Simulation summary

Within OFR2, a neutral vacancy on the S sublattice (site 1 of 10) in trigonal Hf2Zr2NbS10 in P3m1, trigonal (45-site supercell) is found to have a DOS near E_F (about ±0.4 eV) of 0.352 states/eV per atom.

Within r2SCAN meta-GGA, PtPd8 in I4/mmm is found to have a DOS near E_F (about ±0.4 eV) of 1.687 states/eV per atom.